DFT results

DFT (r2SCAN) run on tetragonal Al5 La4 Sr1 (No. 123) finished: permittivity at 633 nm (ε1) = -4.4, permittivity at 633 nm (ε2) = 23
r²SCAN+rVV10 run on orthorhombic Ge1 Hg2 Se1 (No. 31) finished: permittivity at 633 nm (ε1) = 8.1, permittivity at 633 nm (ε2) = 20
r²SCAN+rVV10 run on tetragonal La1 Pd1 Sb2 (No. 129) finished: permittivity at 633 nm (ε1) = -0.88, permittivity at 633 nm (ε2) = 9.8
DFT (r2SCAN) run on hexagonal Ba1 Ga2 Pt3 (No. 191) finished: permittivity at 633 nm (ε1) = -9.7, permittivity at 633 nm (ε2) = 14
DFT (r2SCAN) run on tetragonal C1 Mn2 Pa1 Si2 (No. 123) finished: permittivity at 633 nm (ε1) = 1.5, permittivity at 633 nm (ε2) = 17
DFT (r2SCAN) run on Chevrel-phase TlMo6S8 finished: permittivity at 633 nm (ε1) = 17, permittivity at 633 nm (ε2) = 8.5
DFT (r2SCAN) run on hexagonal Ge2 Rh3 Sc3 Si1 (No. 189) finished: permittivity at 633 nm (ε1) = 4.3, permittivity at 633 nm (ε2) = 12
DFT (r2SCAN) run on MnFe2CuN (P4/mmm) finished: permittivity at 633 nm (ε1) = 4.0, permittivity at 633 nm (ε2) = 19
DFT (r2SCAN) run on monoclinic Ir1 O3 Sr1 (No. 15) finished: permittivity at 633 nm (ε1) = 5.7, permittivity at 633 nm (ε2) = 8.8
r²SCAN+rVV10 run on rhombohedral La4 N4 Zr1 (No. 166) finished: permittivity at 633 nm (ε1) = -0.85, permittivity at 633 nm (ε2) = 3.4
DFT (r2SCAN) run on orthorhombic Ag1 Ca2 N2 Ni1 (No. 47) finished: permittivity at 633 nm (ε1) = 6.0, permittivity at 633 nm (ε2) = 4.5
DFT (r2SCAN) run on tetragonal Al4 Au3 Cu1 La2 (No. 115) finished: permittivity at 633 nm (ε1) = -3.3, permittivity at 633 nm (ε2) = 12
DFT (r2SCAN) run on orthorhombic ordered Ba0.75Sr0.25Ag (No. 25) finished: permittivity at 633 nm (ε1) = -5.1, permittivity at 633 nm (ε2) = 8.9
DFT (r2SCAN) run on tetragonal Al1 Ge1 V1 (No. 129) finished: permittivity at 633 nm (ε1) = 11, permittivity at 633 nm (ε2) = 19
DFT (r2SCAN) run on tetragonal Cu2 O7 Sr3 (No. 139) finished: permittivity at 633 nm (ε1) = -3.8, permittivity at 633 nm (ε2) = 7.7
DFT (r2SCAN) run on tetragonal Ce2 Ge2 In1 (No. 127) finished: permittivity at 633 nm (ε1) = 5.3, permittivity at 633 nm (ε2) = 22
DFT (r2SCAN) run on Y3Zn9In2 (Immm) finished: permittivity at 633 nm (ε1) = -6.2, permittivity at 633 nm (ε2) = 19
DFT (r2SCAN) run on orthorhombic B2 Dy1 Ru1 (No. 62) finished: permittivity at 633 nm (ε1) = 8.2, permittivity at 633 nm (ε2) = 23
DFT (r2SCAN) run on TiTa3Ga2C2 (P3m1) finished: permittivity at 633 nm (ε1) = 3.7, permittivity at 633 nm (ε2) = 18
DFT (r2SCAN) run on tetragonal ordered LaCu2Ge1.5Si0.5 (No. 115) finished: permittivity at 633 nm (ε1) = 2.4, permittivity at 633 nm (ε2) = 19
DFT (r2SCAN) run on tetragonal Ir2 Mn1 Ni1 (No. 139) finished: permittivity at 633 nm (ε1) = -15, permittivity at 633 nm (ε2) = 30
DFT (r2SCAN) run on hexagonal B1 Sn3 Ti5 (No. 193) finished: permittivity at 633 nm (ε1) = -0.12, permittivity at 633 nm (ε2) = 22
DFT (r2SCAN) run on orthorhombic Bi1 Pd2 Sb1 (No. 57) finished: permittivity at 633 nm (ε1) = -16, permittivity at 633 nm (ε2) = 14
DFT (r2SCAN) run on tetragonal Al2 Cu2 Pt2 Sc1 Ti1 (No. 115) finished: permittivity at 633 nm (ε1) = -0.09, permittivity at 633 nm (ε2) = 17